When Cr at the Σ5 (001) twist grain boundary in fcc Rh (most stable site, one solute atom per 0.72 nm²) is calculated with r2SCAN meta-GGA, the closest Cr-Rh separation at the solute atom is 2.59 Å, the Bader charge of the Cr solute is 1.03 e, the Hirshfeld magnetic moment of the Cr solute is 2.41 μB and the site volume of the Cr solute from Voronoi tessellation is 13.4 Å^3.